DFT results

AlSCl [Pmn2₁, #31] was studied in r2SCAN+rVV10, where its mass density equals 2.23 g/cm³ and its cohesion energy equals 4.23 eV atom⁻¹. Experiment gives AlSCl (orthorhombic) a density of 1.87 g/cm³.

GdRh4Cd5 [P4/m] was studied in r2SCAN, where its mass density equals 10.58 g/cm³, its cohesion energy equals 3.41 eV atom⁻¹ and its DOS at E_F equals 0.31 per eV per atom.